Computed values

| crystal | space group | system | method | surface energy [J m-2] |
|---|---|---|---|---|
| intermetallic BaAu2GaAl | No. 129 | (100)-oriented surface, film 9.2 angstroms in thickness | DFT-r2SCAN | 0.78 |
| intermetallic Y4Rh2Au | No. 166 | (10-11)-oriented surface, film 4.1 angstroms in thickness | DFT-r2SCAN | 1.10 |